Computed values

HSE06-D3(BJ)//r2SCAN+rVV10 predicts that the etch step (*O)3Si(CH3) + HF(g) + HF(g) → (*O)3SiF + CH4(g) + HF(g) (HF replacing CH3, with a second HF as the proton's relay) on amorphous SiO2 functionalized with Si-CH3 at 4.1 groups per nm² (Si center with bond distances of 1.62, 1.64 and 1.67 Å to O and 1.85 Å to C before reaction, 1.85 Å bond cleaved, 1.45 nm² simulation cell) (remark: one patch of a glass that a learned potential made; one site of one small amorphous model) has a calculated gap of the thin slab with its surface states (before the step) of 6.96 eV, a highest occupied level of the slab (before the step, relative to vacuum) of -7.94 eV, a lowest unoccupied level of the slab (before the step, relative to vacuum) of -0.98 eV and a calculated gap of the thin slab with its surface states (at the transition state) of 6.86 eV.

HSE06-D3(BJ)//r2SCAN+rVV10 predicts that the etch step (*Si)SiI3 + HF(g) + H2O(g) → *SiH + H2O(g) + SiI3F(g) (HF breaking the last Si-Si back bond, with H2O as the proton's relay) on Si(111), with one H on each top Si atom (1.15 nm² cell) (remark: its k-points omit Γ, so the gap may be too wide; the saddle covers only part of the step) has a calculated gap of the thin slab with its surface states (at the transition state) of 1.52 eV.